Computed values

When CoNi₄ in No. 71 is calculated with DFT (LDA) (remark: doubtful: it includes the strain energy of another functional's geometry), the ΔHf is 0.02 eV per atom.
When KLi2P in Fm-3m is calculated with DFT-PBEsol, the ΔHf is -0.41 eV per atom.
When ZrTaMo₂ in No. 225 is calculated with PET-OMAD-S (machine-learned potential), the ΔHf is -0.03 eV per atom.
We ran hybrid DFT (HSE06) on BaPd₂Al in No. 59 (remark: doubtful: it includes the strain energy of another functional's geometry) and found that its ΔHf is -0.87 eV per atom.
We ran PET-OMAD-S (machine-learned potential) on Cd2BeSeTe2 in Imm2 and found that its ΔHf is -0.39 eV per atom.
We ran DFT-PBEsol on Ga5P2AsSb2 in I-4m2 and found that its ΔHf is -0.22 eV per atom.
When TiCu₅Sb in No. 123 is calculated with DFT-PBEsol, the ΔHf is 0.12 eV per atom.
When CaCu₂Ga₃ in No. 191 is calculated with DFT (LDA), the ΔHf is -0.35 eV per atom.
We ran optB88-vdW on HfPdCuSi2 in I-4m2 and found that its ΔHf is -0.49 eV per atom.
When Ti₃MgC in No. 221 is calculated with DFT-PBEsol, the ΔHf is -0.37 eV per atom.
When chalcopyrite In₀.₅Ga₀.₅P is calculated with PET-OMat-S (machine-learned potential), the ΔHf is -0.32 eV per atom.
When ZrWMoN₂ in No. 9 is calculated with MACE-MPA-0 (machine-learned potential), the ΔHf is -0.68 eV per atom.
When Al₇As₆Sb in No. 160 is calculated with PET-OMAD-S+D3(BJ) (machine-learned potential), the ΔHf is -0.30 eV per atom.
When A15 Nb₃Ir is calculated with hybrid DFT (HSE06), the ΔHf is -0.55 eV per atom.
We ran DFT (r2SCAN) on potassium metaaluminate in No. 5 and found that its ΔHf is -2.61 eV per atom. Experimentally, KAlO2 (Pbca) has a formation enthalpy of -1141 kJ/mol, or -2.956 eV/atom (298 K).
We ran hybrid DFT (HSE06) on InCuSe₂ in No. 166 and found that its ΔHf is -0.44 eV per atom. When InCuSe2 (I-42d) is measured, the formation enthalpy is -200 kJ/mol.